Computed values

Task: estimate the DFT-r2SCAN result for tetragonal Sc₂Pt₃AuSi₄ (space group P-4m2, No. 115).
Answer: Sc 3d partial density of states at the Fermi level per eV per Sc atom 0.66, Pt 5d partial density of states at the Fermi level per eV per Pt atom 0.19, Au 5d partial density of states at the Fermi level per eV per Au atom 0.13 and Si 3p partial density of states at the Fermi level per eV per Si atom 0.25

Task: estimate the DFT-r2SCAN result for monoclinic Ca₃AlP₃ (space group P2₁/c, No. 14).
Answer: average volume of calcium atoms by Bader partitioning 14.4 Å³, average volume of aluminum atoms by Bader partitioning 6.0 Å³ and average volume of phosphorus atoms by Bader partitioning 38.0 Å³